Relaxed structures from a DFT study of a neutral In atom on Si's site in clean Si(001)-2×1, strained by +1.5% in its plane

They can include metastable forms and reference structures, such as a clean host or a free molecule. Learned potentials proposed many of the starting structures, and made any amorphous part.

A slab (H32InSi223, net moment 1 μB), relaxed in r2SCAN+rVV10 with the first 64 atoms held:
256
Lattice="15.6054 0 0 0 15.6054 0 0 0 32.5" pbc="T T F"
H 1.144 1.951 6
H 2.758 1.951 6
H 5.045 1.951 6
H 6.659 1.951 6
H 8.946 1.951 6
H 10.56 1.951 6
H 12.848 1.951 6
H 14.462 1.951 6
H 1.144 5.852 6
H 2.758 5.852 6
H 5.045 5.852 6
H 6.659 5.852 6
H 8.946 5.852 6
H 10.56 5.852 6
H 12.848 5.852 6
H 14.462 5.852 6
H 1.144 9.753 6
H 2.758 9.753 6
H 5.045 9.753 6
H 6.659 9.753 6
H 8.946 9.753 6
H 10.56 9.753 6
H 12.848 9.753 6
H 14.462 9.753 6
H 1.144 13.655 6
H 2.758 13.655 6
H 5.045 13.655 6
H 6.659 13.655 6
H 8.946 13.655 6
H 10.56 13.655 6
H 12.848 13.655 6
H 14.462 13.655 6
Si 0 1.951 6.955
Si 3.901 1.951 6.955
Si 7.803 1.951 6.955
Si 11.704 1.951 6.955
Si 0 5.852 6.955
Si 3.901 5.852 6.955
Si 7.803 5.852 6.955
Si 11.704 5.852 6.955
Si 0 9.753 6.955
Si 3.901 9.753 6.955
Si 7.803 9.753 6.955
Si 11.704 9.753 6.955
Si 0 13.655 6.955
Si 3.901 13.655 6.955
Si 7.803 13.655 6.955
Si 11.704 13.655 6.955
Si 0 0 8.3
Si 3.901 0 8.3
Si 7.803 0 8.3
Si 11.704 0 8.3
Si 0 3.901 8.3
Si 3.901 3.901 8.3
Si 7.803 3.901 8.3
Si 11.704 3.901 8.3
Si 0 7.803 8.3
Si 3.901 7.803 8.3
Si 7.803 7.803 8.3
Si 11.704 7.803 8.3
Si 0 11.704 8.3
Si 3.901 11.704 8.3
Si 7.803 11.704 8.3
Si 11.704 11.704 8.3
Si 1.951 -0.001 9.641
Si 5.853 0 9.646
Si 9.753 0 9.639
Si 13.654 0.001 9.646
Si 1.951 3.902 9.639
Si 5.852 3.902 9.646
Si 9.753 3.902 9.638
Si 13.654 3.902 9.646
Si 1.951 7.802 9.639
Si 5.853 7.802 9.645
Si 9.753 7.802 9.638
Si 13.654 7.803 9.646
Si 1.951 11.704 9.639
Si 5.852 11.704 9.646
Si 9.753 11.704 9.638
Si 13.654 11.704 9.646
Si 1.952 1.952 10.98
Si 5.854 1.952 10.992
Si 9.753 1.951 10.979
Si 13.654 1.951 10.993
Si 1.952 5.852 10.98
Si 5.853 5.852 10.992
Si 9.753 5.852 10.978
Si 13.653 5.853 10.993
Si 1.952 9.753 10.979
Si 5.854 9.753 10.991
Si 9.753 9.752 10.978
Si 13.653 9.753 10.992
Si 1.951 13.653 10.982
Si 5.853 13.655 10.992
Si 9.752 13.654 10.978
Si 13.651 13.655 10.992
Si 0.008 1.952 12.329
Si 3.896 1.954 12.329
Si 7.812 1.952 12.33
Si 11.694 1.953 12.33
Si 0.007 5.854 12.328
Si 3.896 5.853 12.329
Si 7.812 5.853 12.33
Si 11.694 5.852 12.33
Si 0.008 9.751 12.327
Si 3.896 9.752 12.328
Si 7.811 9.751 12.329
Si 11.694 9.752 12.329
Si 0.004 13.652 12.327
Si 3.897 13.655 12.331
Si 7.812 13.654 12.33
Si 11.692 13.654 12.329
Si 3.893 0.003 13.672
Si 7.813 0.001 13.673
Si 11.685 0 13.671
Si 0.014 3.904 13.672
Si 3.897 3.904 13.675
Si 7.82 3.903 13.674
Si 11.693 3.903 13.675
Si 0.007 7.803 13.673
Si 3.89 7.803 13.674
Si 7.812 7.802 13.676
Si 11.684 7.803 13.674
Si 0.008 11.7 13.67
Si 3.898 11.701 13.672
Si 7.819 11.701 13.672
Si 11.689 11.702 13.673
Si 0.01 15.603 13.668
Si 1.951 0 15.034
Si 5.854 0.003 14.995
Si 9.748 0.002 15.046
Si 1.956 3.907 15.039
Si 5.861 3.904 14.995
Si 9.756 3.904 15.049
Si 13.657 3.905 14.991
Si 1.948 7.806 15.039
Si 5.85 7.801 14.996
Si 9.747 7.801 15.049
Si 13.646 7.802 14.989
Si 1.953 11.707 15.029
Si 5.862 11.698 14.994
Si 9.754 11.698 15.048
Si 13.65 11.694 14.992
Si 13.65 15.603 14.98
Si 13.655 1.948 16.312
Si 5.863 1.956 16.33
Si 5.858 5.852 16.332
Si 13.648 5.857 16.325
Si 5.856 9.748 16.333
Si 13.633 9.743 16.333
Si 5.858 13.652 16.32
Si 13.659 13.652 16.31
Si 1.951 1.952 16.385
Si 9.754 1.954 16.404
Si 1.952 5.858 16.395
Si 9.751 5.853 16.409
Si 9.744 9.748 16.41
Si 1.943 9.762 16.384
Si 1.962 13.654 16.385
Si 9.753 13.653 16.396
Si 3.939 1.951 17.689
Si 7.771 1.963 17.725
Si 11.751 1.952 17.699
Si 15.565 1.952 17.688
Si 3.942 5.861 17.705
Si 7.765 5.854 17.725
Si 11.74 5.854 17.716
Si 15.564 5.86 17.697
Si 7.763 9.739 17.73
Si 11.722 9.73 17.732
Si 3.929 9.771 17.69
Si 15.558 9.759 17.689
Si 11.75 13.649 17.689
Si 3.95 13.65 17.701
Si 7.765 13.652 17.706
Si 15.578 13.658 17.681
Si 3.99 0.001 19.031
Si 3.928 3.897 19.033
Si 11.745 3.9 19.049
Si 15.518 3.902 19.027
Si 3.96 7.83 19.028
Si 15.554 7.815 19.035
Si 11.744 11.704 19.04
Si 15.539 11.712 19.022
Si 11.801 15.599 19.026
Si 15.59 15.604 19.026
Si 7.738 3.914 19.083
Si 7.758 7.789 19.095
Si 11.734 7.777 19.102
Si 3.948 11.706 19.057
Si 7.725 11.702 19.054
Si 7.778 15.603 19.05
Si 1.908 3.895 20.246
Si 1.96 7.813 20.25
Si 1.995 -0.001 20.254
Si 9.754 3.898 20.303
Si 1.924 11.706 20.26
Si 9.732 11.684 20.259
Si 9.806 15.572 20.251
Si 9.738 7.73 20.384
Si 5.881 0.002 20.499
Si 5.803 3.912 20.503
Si 13.635 3.911 20.506
Si 5.834 7.836 20.506
Si 13.674 7.813 20.51
Si 5.838 11.704 20.533
Si 13.648 11.719 20.479
Si 13.706 15.601 20.48
Si 1.866 5.852 21.542
Si 1.961 1.95 21.568
Si 9.839 1.916 21.553
Si 1.959 9.756 21.576
Si 9.766 9.752 21.599
Si 9.776 13.633 21.576
Si 1.963 13.657 21.571
Si 9.79 5.746 21.76
Si 5.644 5.88 21.838
Si 13.694 1.939 21.863
Si 5.839 1.956 21.882
Si 13.667 5.869 21.904
Si 5.884 9.763 21.95
Si 13.684 9.786 21.871
Si 5.864 13.671 21.909
Si 13.681 13.659 21.876
Si 7.944 1.954 23.042
Si 3.779 1.856 23.123
Si 11.653 1.856 23.079
Si 0.132 2.051 23.101
Si 0.097 5.754 23.111
Si 3.648 5.976 23.068
Si 3.784 9.657 23.125
Si 11.639 9.719 23.096
Si 0.128 9.87 23.108
Si 0.133 13.558 23.107
Si 7.946 13.592 23.117
Si 3.787 13.764 23.119
Si 11.624 13.763 23.098
Si 11.661 5.945 23.18
Si 7.981 9.971 23.175
In 7.544 6.006 23.517
Si 1.004 0.004 23.841
Si 2.864 3.904 23.83
Si 0.981 7.811 23.839
Si 2.902 11.711 23.845
Si 10.722 11.746 23.846
Si 8.923 15.592 23.792
Si 8.844 3.916 23.928
Si 8.95 8.032 24.015
Si 11.136 3.87 24.173
Si 3.227 0.005 24.531
Si 11.133 0.011 24.515
Si 0.645 3.899 24.522
Si 3.202 7.806 24.53
Si 11.192 7.884 24.515
Si 0.676 11.714 24.526
Si 8.499 11.806 24.591

A slab (H32InSi223, net moment 1 μB), relaxed in r2SCAN+rVV10 with the first 64 atoms held:
256
Lattice="15.6054 0 0 0 15.6054 0 0 0 32.5" pbc="T T F"
H 1.144 1.951 6
H 2.758 1.951 6
H 5.045 1.951 6
H 6.659 1.951 6
H 8.946 1.951 6
H 10.56 1.951 6
H 12.848 1.951 6
H 14.462 1.951 6
H 1.144 5.852 6
H 2.758 5.852 6
H 5.045 5.852 6
H 6.659 5.852 6
H 8.946 5.852 6
H 10.56 5.852 6
H 12.848 5.852 6
H 14.462 5.852 6
H 1.144 9.753 6
H 2.758 9.753 6
H 5.045 9.753 6
H 6.659 9.753 6
H 8.946 9.753 6
H 10.56 9.753 6
H 12.848 9.753 6
H 14.462 9.753 6
H 1.144 13.655 6
H 2.758 13.655 6
H 5.045 13.655 6
H 6.659 13.655 6
H 8.946 13.655 6
H 10.56 13.655 6
H 12.848 13.655 6
H 14.462 13.655 6
Si 0 1.951 6.955
Si 3.901 1.951 6.955
Si 7.803 1.951 6.955
Si 11.704 1.951 6.955
Si 0 5.852 6.955
Si 3.901 5.852 6.955
Si 7.803 5.852 6.955
Si 11.704 5.852 6.955
Si 0 9.753 6.955
Si 3.901 9.753 6.955
Si 7.803 9.753 6.955
Si 11.704 9.753 6.955
Si 0 13.655 6.955
Si 3.901 13.655 6.955
Si 7.803 13.655 6.955
Si 11.704 13.655 6.955
Si 0 0 8.3
Si 3.901 0 8.3
Si 7.803 0 8.3
Si 11.704 0 8.3
Si 0 3.901 8.3
Si 3.901 3.901 8.3
Si 7.803 3.901 8.3
Si 11.704 3.901 8.3
Si 0 7.803 8.3
Si 3.901 7.803 8.3
Si 7.803 7.803 8.3
Si 11.704 7.803 8.3
Si 0 11.704 8.3
Si 3.901 11.704 8.3
Si 7.803 11.704 8.3
Si 11.704 11.704 8.3
Si 1.951 0 9.64
Si 5.852 0.001 9.646
Si 9.754 0 9.639
Si 13.655 0.002 9.645
Si 1.95 3.902 9.64
Si 5.852 3.902 9.646
Si 9.753 3.902 9.639
Si 13.654 3.902 9.646
Si 1.951 7.803 9.64
Si 5.852 7.802 9.646
Si 9.754 7.802 9.639
Si 13.655 7.802 9.646
Si 1.95 11.704 9.64
Si 5.852 11.703 9.646
Si 9.753 11.704 9.639
Si 13.654 11.702 9.645
Si 1.951 1.951 10.981
Si 5.852 1.951 10.992
Si 9.753 1.951 10.98
Si 13.654 1.952 10.993
Si 1.951 5.852 10.981
Si 5.852 5.852 10.993
Si 9.753 5.852 10.98
Si 13.654 5.852 10.993
Si 1.951 9.753 10.981
Si 5.852 9.752 10.991
Si 9.753 9.753 10.979
Si 13.654 9.752 10.993
Si 1.95 13.654 10.981
Si 5.852 13.655 10.99
Si 9.754 13.654 10.979
Si 13.654 13.655 10.985
Si 0.008 1.951 12.33
Si 3.895 1.953 12.33
Si 7.81 1.952 12.329
Si 11.696 1.953 12.331
Si 0.007 5.852 12.33
Si 3.895 5.852 12.331
Si 7.811 5.852 12.331
Si 11.696 5.852 12.33
Si 0.007 9.751 12.33
Si 3.896 9.752 12.33
Si 7.81 9.751 12.329
Si 11.695 9.752 12.329
Si 0.001 13.654 12.324
Si 3.896 13.655 12.328
Si 7.81 13.655 12.328
Si 11.7 13.655 12.324
Si 3.888 0.001 13.671
Si 7.809 0 13.672
Si 0.016 3.903 13.675
Si 3.896 3.903 13.676
Si 7.817 3.902 13.675
Si 11.695 3.904 13.677
Si 0.008 7.801 13.677
Si 3.888 7.802 13.675
Si 7.81 7.802 13.676
Si 11.687 7.802 13.675
Si 0.009 11.705 13.668
Si 3.897 11.704 13.672
Si 7.816 11.703 13.67
Si 11.699 11.706 13.669
Si 0.003 15.602 13.669
Si 11.691 15.604 13.668
Si 5.848 0.002 14.994
Si 13.648 0.004 14.993
Si 1.956 3.903 15.044
Si 5.859 3.903 14.997
Si 9.755 3.904 15.046
Si 13.66 3.904 14.994
Si 1.949 7.801 15.044
Si 5.848 7.801 14.997
Si 9.748 7.802 15.045
Si 13.648 7.801 14.994
Si 1.952 11.707 15.028
Si 5.86 11.702 14.996
Si 9.76 11.709 15.032
Si 13.657 11.698 14.994
Si 1.943 15.599 15.031
Si 9.751 15.602 15.034
Si 5.852 1.951 16.329
Si 13.654 1.956 16.33
Si 5.853 5.853 16.334
Si 13.656 5.853 16.329
Si 13.655 9.747 16.335
Si 5.852 9.751 16.332
Si 5.853 13.656 16.328
Si 13.653 13.654 16.32
Si 1.944 1.941 16.382
Si 9.757 1.943 16.387
Si 1.96 5.852 16.405
Si 9.745 5.853 16.407
Si 1.946 9.763 16.382
Si 9.759 9.764 16.385
Si 1.958 13.651 16.388
Si 9.745 13.655 16.393
Si 3.923 1.942 17.69
Si 7.778 1.948 17.697
Si 11.737 1.959 17.707
Si 15.571 1.954 17.703
Si 3.947 5.851 17.721
Si 7.76 5.857 17.725
Si 11.739 5.852 17.706
Si 15.572 5.855 17.705
Si 11.735 9.749 17.71
Si 15.576 9.746 17.706
Si 3.923 9.76 17.693
Si 7.782 9.763 17.696
Si 3.942 13.648 17.708
Si 15.573 13.649 17.686
Si 7.762 13.658 17.716
Si 11.734 13.655 17.693
Si 11.779 0.001 19.036
Si 3.926 3.876 19.039
Si 7.719 3.884 19.047
Si 15.537 3.908 19.049
Si 3.978 7.826 19.04
Si 11.731 11.71 19.042
Si 15.536 11.704 19.034
Si 3.979 15.602 19.044
Si 15.583 15.595 19.027
Si 7.761 0.009 19.061
Si 11.724 3.91 19.063
Si 7.772 7.828 19.052
Si 11.776 7.794 19.058
Si 15.599 7.797 19.06
Si 3.939 11.699 19.057
Si 7.713 11.703 19.057
Si 9.784 0.006 20.273
Si 1.924 3.911 20.29
Si 9.709 3.93 20.299
Si 2.001 7.773 20.307
Si 9.78 7.799 20.299
Si 1.924 11.691 20.271
Si 9.718 11.71 20.267
Si 1.98 15.594 20.264
Si 5.816 3.81 20.463
Si 13.63 3.903 20.5
Si 13.693 7.809 20.494
Si 5.876 7.914 20.46
Si 5.82 11.713 20.541
Si 13.631 11.714 20.481
Si 5.868 15.586 20.527
Si 13.692 15.584 20.471
Si 1.936 1.941 21.566
Si 9.771 1.973 21.594
Si 1.952 9.743 21.59
Si 9.765 9.764 21.588
Si 1.95 13.645 21.58
Si 9.753 13.661 21.585
Si 1.925 5.832 21.669
Si 9.767 5.854 21.676
Si 13.686 1.92 21.846
Si 5.802 1.929 21.891
Si 13.678 5.862 21.886
Si 5.845 9.773 21.925
Si 13.67 9.773 21.862
Si 5.839 13.656 21.915
Si 13.669 13.651 21.883
In 5.78 5.864 22.002
Si 11.656 1.807 23.08
Si 3.725 1.906 23.125
Si 0.104 2.028 23.094
Si 7.889 1.973 23.102
Si 11.666 5.997 23.129
Si 11.628 9.682 23.095
Si 7.946 9.832 23.135
Si 0.105 9.854 23.091
Si 0.12 13.536 23.115
Si 7.915 13.53 23.129
Si 11.603 13.749 23.099
Si 3.77 13.776 23.133
Si 0.072 5.728 23.152
Si 3.757 9.657 23.157
Si 7.979 5.844 23.3
Si 3.623 6.002 23.356
Si 2.882 11.722 23.845
Si 10.72 11.709 23.843
Si 0.985 15.592 23.839
Si 8.834 15.559 23.84
Si 2.765 3.93 23.94
Si 11.003 3.884 23.889
Si 0.907 7.806 23.897
Si 8.947 7.85 23.95
Si 8.736 3.859 24.243
Si 3.202 0.031 24.523
Si 0.656 11.69 24.526
Si 8.497 11.691 24.539
Si 11.064 15.593 24.511
Si 0.526 3.85 24.567
Si 11.188 7.859 24.554
Si 3.084 7.894 24.664

A slab (H32InSi223, net moment 0.1 μB), relaxed in r2SCAN+rVV10 with the first 64 atoms held:
256
Lattice="15.6054 0 0 0 15.6054 0 0 0 32.5" pbc="T T F"
H 1.144 1.951 6
H 2.758 1.951 6
H 5.045 1.951 6
H 6.659 1.951 6
H 8.946 1.951 6
H 10.56 1.951 6
H 12.848 1.951 6
H 14.462 1.951 6
H 1.144 5.852 6
H 2.758 5.852 6
H 5.045 5.852 6
H 6.659 5.852 6
H 8.946 5.852 6
H 10.56 5.852 6
H 12.848 5.852 6
H 14.462 5.852 6
H 1.144 9.753 6
H 2.758 9.753 6
H 5.045 9.753 6
H 6.659 9.753 6
H 8.946 9.753 6
H 10.56 9.753 6
H 12.848 9.753 6
H 14.462 9.753 6
H 1.144 13.655 6
H 2.758 13.655 6
H 5.045 13.655 6
H 6.659 13.655 6
H 8.946 13.655 6
H 10.56 13.655 6
H 12.848 13.655 6
H 14.462 13.655 6
Si 0 1.951 6.955
Si 3.901 1.951 6.955
Si 7.803 1.951 6.955
Si 11.704 1.951 6.955
Si 0 5.852 6.955
Si 3.901 5.852 6.955
Si 7.803 5.852 6.955
Si 11.704 5.852 6.955
Si 0 9.753 6.955
Si 3.901 9.753 6.955
Si 7.803 9.753 6.955
Si 11.704 9.753 6.955
Si 0 13.655 6.955
Si 3.901 13.655 6.955
Si 7.803 13.655 6.955
Si 11.704 13.655 6.955
Si 0 0 8.3
Si 3.901 0 8.3
Si 7.803 0 8.3
Si 11.704 0 8.3
Si 0 3.901 8.3
Si 3.901 3.901 8.3
Si 7.803 3.901 8.3
Si 11.704 3.901 8.3
Si 0 7.803 8.3
Si 3.901 7.803 8.3
Si 7.803 7.803 8.3
Si 11.704 7.803 8.3
Si 0 11.704 8.3
Si 3.901 11.704 8.3
Si 7.803 11.704 8.3
Si 11.704 11.704 8.3
Si 1.95 0.001 9.64
Si 5.852 0.001 9.646
Si 9.753 0 9.64
Si 13.655 0.002 9.644
Si 1.951 3.902 9.639
Si 5.852 3.902 9.646
Si 9.754 3.902 9.639
Si 13.655 3.902 9.646
Si 1.95 7.802 9.639
Si 5.852 7.802 9.646
Si 9.753 7.802 9.639
Si 13.655 7.802 9.646
Si 1.951 11.703 9.639
Si 5.852 11.703 9.646
Si 9.754 11.703 9.64
Si 13.655 11.702 9.644
Si 1.951 1.951 10.98
Si 5.852 1.952 10.992
Si 9.753 1.951 10.98
Si 13.654 1.952 10.993
Si 1.951 5.852 10.981
Si 5.852 5.852 10.993
Si 9.753 5.852 10.981
Si 13.655 5.852 10.993
Si 1.951 9.753 10.98
Si 5.852 9.752 10.992
Si 9.753 9.753 10.981
Si 13.655 9.752 10.993
Si 1.95 13.655 10.979
Si 5.852 13.655 10.989
Si 9.754 13.655 10.98
Si 13.655 13.655 10.984
Si 0.007 1.953 12.33
Si 3.895 1.953 12.33
Si 7.809 1.952 12.33
Si 11.696 1.953 12.33
Si 0.007 5.852 12.33
Si 3.894 5.853 12.331
Si 7.81 5.851 12.331
Si 11.697 5.853 12.33
Si 0.008 9.751 12.33
Si 3.895 9.751 12.33
Si 7.809 9.751 12.33
Si 11.697 9.751 12.33
Si 0.002 13.654 12.323
Si 3.895 13.655 12.327
Si 7.809 13.654 12.328
Si 11.702 13.655 12.323
Si 3.895 0.001 13.67
Si 7.815 0 13.67
Si 0.009 3.903 13.677
Si 3.888 3.903 13.676
Si 7.809 3.902 13.677
Si 11.688 3.903 13.676
Si 0.016 7.801 13.676
Si 3.895 7.802 13.677
Si 7.816 7.801 13.676
Si 11.696 7.801 13.677
Si 0.005 11.706 13.668
Si 3.889 11.704 13.671
Si 7.809 11.703 13.67
Si 11.694 11.706 13.667
Si 0.01 15.603 13.667
Si 11.7 15.604 13.668
Si 5.856 0.002 14.994
Si 13.659 0.005 14.993
Si 1.949 3.904 15.045
Si 5.847 3.904 14.999
Si 9.748 3.903 15.045
Si 13.649 3.904 14.995
Si 1.956 7.801 15.045
Si 5.857 7.8 14.999
Si 9.755 7.8 15.045
Si 13.661 7.8 14.995
Si 1.944 11.71 15.031
Si 5.848 11.702 14.994
Si 9.753 11.707 15.029
Si 13.651 11.699 14.993
Si 1.951 15.602 15.029
Si 9.76 15.6 15.031
Si 5.849 1.952 16.329
Si 13.655 1.956 16.333
Si 5.852 5.852 16.338
Si 13.655 5.852 16.332
Si 13.655 9.748 16.333
Si 5.855 9.752 16.33
Si 5.852 13.655 16.326
Si 13.655 13.655 16.319
Si 1.945 1.941 16.383
Si 9.759 1.94 16.382
Si 1.959 5.853 16.407
Si 9.745 5.851 16.407
Si 1.945 9.764 16.383
Si 9.76 9.763 16.383
Si 1.958 13.657 16.388
Si 9.746 13.652 16.388
Si 3.921 1.944 17.695
Si 7.779 1.942 17.689
Si 11.735 1.954 17.706
Si 15.574 1.959 17.707
Si 3.944 5.852 17.727
Si 7.76 5.852 17.727
Si 11.738 5.852 17.709
Si 15.571 5.852 17.709
Si 11.735 9.745 17.707
Si 3.925 9.762 17.69
Si 7.784 9.76 17.694
Si 15.574 9.75 17.707
Si 11.734 13.65 17.688
Si 3.942 13.659 17.709
Si 7.762 13.65 17.708
Si 15.576 13.659 17.689
Si 15.536 0.001 19.035
Si 3.971 3.876 19.046
Si 7.773 3.874 19.042
Si 3.932 7.83 19.044
Si 7.734 7.828 19.046
Si 3.985 11.706 19.047
Si 11.773 11.704 19.035
Si 15.582 11.714 19.033
Si 7.72 15.604 19.046
Si 11.727 15.596 19.032
Si 3.94 0.005 19.058
Si 11.77 3.906 19.056
Si 15.59 3.908 19.063
Si 11.719 7.797 19.062
Si 15.539 7.798 19.057
Si 7.764 11.699 19.058
Si 1.923 0.006 20.275
Si 1.989 3.929 20.315
Si 9.774 3.903 20.296
Si 1.93 7.801 20.297
Si 9.715 7.775 20.315
Si 1.984 11.712 20.265
Si 9.78 11.698 20.276
Si 9.72 15.597 20.264
Si 5.877 3.795 20.455
Si 13.685 3.897 20.498
Si 13.624 7.808 20.498
Si 5.829 7.91 20.454
Si 5.875 11.722 20.53
Si 13.685 11.721 20.472
Si 5.83 15.586 20.529
Si 13.624 15.588 20.472
Si 9.763 1.937 21.578
Si 1.926 1.963 21.601
Si 9.778 9.741 21.6
Si 1.941 9.766 21.579
Si 9.752 13.65 21.581
Si 1.953 13.66 21.582
Si 9.782 5.836 21.672
Si 1.924 5.866 21.674
Si 5.883 1.925 21.901
Si 13.641 1.918 21.852
Si 13.653 5.852 21.883
Si 5.826 9.778 21.903
Si 13.666 9.785 21.853
Si 5.853 13.655 21.914
Si 13.654 13.655 21.878
In 5.857 5.853 21.98
Si 0.063 1.813 23.091
Si 7.964 1.871 23.139
Si 3.795 1.98 23.112
Si 11.612 2.024 23.094
Si 11.649 5.72 23.136
Si 0.052 5.984 23.135
Si 0.091 9.681 23.094
Si 7.915 9.72 23.114
Si 3.743 9.833 23.139
Si 11.638 9.89 23.092
Si 3.781 13.529 23.133
Si 11.593 13.563 23.103
Si 0.109 13.746 23.101
Si 7.925 13.781 23.133
Si 3.685 5.826 23.308
Si 8.027 5.885 23.31
Si 0.993 11.708 23.838
Si 8.837 11.75 23.84
Si 2.867 15.559 23.84
Si 10.711 15.602 23.837
Si 0.702 3.879 23.94
Si 8.957 3.861 23.946
Si 2.748 7.846 23.947
Si 10.99 7.824 23.94
Si 2.959 3.85 24.296
Si 8.738 7.856 24.32
Si 11.062 11.721 24.513
Si 0.641 15.588 24.512
Si 8.492 0.013 24.552
Si 11.194 3.846 24.558
Si 0.509 7.858 24.556
Si 3.212 11.692 24.551
